[r2SCAN meta-GGA] α-quartz SiO2 (P3221), Sn on Si's site next to interstitial O, charge +2, C1 symmetry, atom: the defect's O, with 1 O as neighbours: largest principal self-force constant with all other atoms frozen = 65.0 eV/Å², middle eigenvalue of the on-site force-constant matrix with all other atoms held fixed = 2.75 eV/Å², on-site force constant along the softest direction (all other atoms fixed) = 0.56 eV/Å²
[r2SCAN meta-GGA] diamond cubic Si (Fd3̄m), oxygen–sulfur complex (Oᵢ–S_Si), charge +1, C1 symmetry, atom: the defect's S, with 3 Si and 1 O as neighbours: largest principal self-force constant with all other atoms frozen = 13.0 eV/Å², middle eigenvalue of the on-site force-constant matrix with all other atoms held fixed = 8.14 eV/Å², on-site force constant along the softest direction (all other atoms fixed) = 3.76 eV/Å²
[r2SCAN meta-GGA] 4H-SiC, hydrogen–oxygen complex (Hᵢ–O_C), 4H polytype, charge -1, C1 symmetry, atom: the defect's O, with 2 Si as neighbours: largest principal self-force constant with all other atoms frozen = 46.4 eV/Å², middle eigenvalue of the on-site force-constant matrix with all other atoms held fixed = 7.59 eV/Å², on-site force constant along the softest direction (all other atoms fixed) = 6.00 eV/Å²